DFT results

When C10H8O3 (space group P-1) is calculated with r²SCAN+rVV10, the mh* (19° from a*) is 4.0 mₑ, the valence-band hole effective mass at an angle of 12° to the reciprocal axis c* is 8.5 mₑ and the hole effective mass mh* at 15° from [010] is 16 mₑ. We ran r²SCAN+rVV10 on C6H12O (space group Pc) and found that its m*h,∥c is 7.5 mₑ, its hole effective mass along the b axis is 14 mₑ and its effective mass of holes normal to the (100) plane is 22 mₑ. We ran r2SCAN on KNa2SnF8 (space group P2/m) and found that its mh* (13° from a*) is 33 mₑ. When Cs2CdBr2F2 (space group I4/mmm) is calculated with r²SCAN+rVV10, the m* of holes parallel to the (001) plane is 1.5 mₑ and the m*h,∥c is 6.8 mₑ. We ran r²SCAN+rVV10 on In2NbCl4F2 (space group C2/m) and found that its hole effective mass at 4° from the a axis is 1.6 mₑ, its hole effective mass along the b axis is 3.0 mₑ and its valence-band hole effective mass at an angle of 4° to the reciprocal axis c* is 14 mₑ. We ran r²SCAN+rVV10 on RbNaLaBr5 (space group C2/c) and found that its hole effective mass along a direction 3° from [10−1] is 1.1 mₑ, its hole effective mass along the b axis is 19 mₑ and its hole effective mass along a direction 11° from [101] is 20 mₑ. When BaAg2GeSe2S2 (space group C2) is calculated with r²SCAN+rVV10, the hole effective mass along the b axis is 0.41 mₑ, the hole effective mass at 8 degrees from the crystallographic c direction is 0.42 mₑ and the mh* (8° from a*) is 0.85 mₑ. We ran r²SCAN+rVV10 on C18H32CdN6O8 (space group C2) and found that its hole effective mass along the b axis is 8.2 mₑ and its hole effective mass at 8 degrees from the crystallographic c direction is 8.2 mₑ. When Na2BaNp2O7 (space group I4/mmm) is calculated with r2SCAN, the m* of holes parallel to the (001) plane is 1.8 mₑ. We ran r2SCAN on BaSr2Ge3O9 (space group P-1) and found that its hole effective mass along [110] is 1.4 mₑ, its hole effective mass along a direction 19° from [1−11] is 24 mₑ and its hole effective mass along a direction 14° from [10−1] is 43 mₑ. When LiTiP2O7 (lithium titanium pyrophosphate) (space group P21) is calculated with r²SCAN+U, the hole eff. mass (a direction) is 14 mₑ and the hole effective mass along the b axis is 19 mₑ. We ran r2SCAN on Rb2ZrSi3O9 (space group P63/m) and found that its m* of holes parallel to the (001) plane is 8.2 mₑ and its m*h,∥c is 3.2 mₑ. We ran r²SCAN+rVV10 on RbPbPaS4 (space group Imma) and found that its hole effective mass along the b axis is 0.49 mₑ, its m*h,∥c is 0.81 mₑ and its hole eff. mass (a direction) is 0.88 mₑ. When LiSiF5 (space group C2/c) is calculated with r2SCAN, the hole effective mass along the b axis is 15 mₑ, the mh* (15° from a*) is 16 mₑ and the hole effective mass at 15 degrees from the crystallographic c direction is 40 mₑ. When CsAgSnCl6 (space group P312) is calculated with r²SCAN+rVV10, the m* of holes parallel to the (001) plane is 16 mₑ. We ran r2SCAN on YRuH5 (space group Immm) and found that its hole effective mass along the b axis is 0.99 mₑ, its m*h,∥c is 1.6 mₑ and its hole eff. mass (a direction) is 2.5 mₑ. We ran r²SCAN+rVV10 on KTlZnCl6 (space group P312) and found that its m* of holes parallel to the (001) plane is 3.5 mₑ. We ran r²SCAN+rVV10 on CsLiHgTe2 (space group I-4m2) and found that its m* of holes parallel to the (001) plane is 1.2 mₑ and its m*h,∥c is 0.66 mₑ. We ran r2SCAN on LiThBiS (space group P4/nmm) and found that its m* of holes parallel to the (001) plane is 0.23 mₑ and its m*h,∥c is 0.42 mₑ. We ran r²SCAN+rVV10 on Gd(NO3)(OH)2 (space group P21) and found that its hole effective mass at 10° from the a axis is 14 mₑ, its hole effective mass along the b axis is 14 mₑ and its valence-band hole effective mass at an angle of 10° to the reciprocal axis c* is 24 mₑ. We ran r²SCAN+rVV10 on Ba2AuAs (space group R3m) and found that its m* of holes parallel to the (001) plane is 4.8 mₑ and its m*h,∥c is 6.0 mₑ. When AlTiW2O8 (space group P-1) is calculated with r²SCAN+U, the hole effective mass at 5° from the a axis is 5.5 mₑ, the effective hole mass at 19 degrees from the direction perpendicular to the a–c plane is 36 mₑ and the hole effective mass at 20 degrees from the crystallographic c direction is 39 mₑ. We ran r²SCAN+rVV10 on LiOH (lithium hydroxide) (space group P4/nmm) and found that its m* of holes parallel to the (001) plane is 3.1 mₑ and its m*h,∥c is 3.7 mₑ. We ran r²SCAN+rVV10 on Tl2PbThS4 (space group P2/m) and found that its hole effective mass along the b axis is 0.23 mₑ, its hole effective mass along a direction 3° from [101] is 0.30 mₑ and its hole effective mass along a direction 7° from [10−1] is 3.0 mₑ.